Calculated properties

Crystal  Space group  Functional  (1/ρ)(dρ/dT) of the phonon-limited resistivity at 300 K in r2SCAN with any SOC correction [% per K]
MnP-type WP  Pnma  Ziman's formula (on r2SCAN's electron-phonon coupling, with PBEsol's spin-orbit correction)  0.376